Crystal, System, Method, Remark, "E_seg at the most stable site (reference: most stable site in bulk Rh, negative = bound) [eV]"
F at the Σ9 (114)[1-10] symmetric tilt boundary in face-centred cubic Rh, solute coverage 0.82 atoms/nm², PBEsol, the same calculation in r2SCAN missed its lab check, -0.88